[r2SCAN] PbSi3 (P-3m1): electronic DOS in a window of about ±0.2 eV centered on the Fermi energy = 0.129 states/eV per atom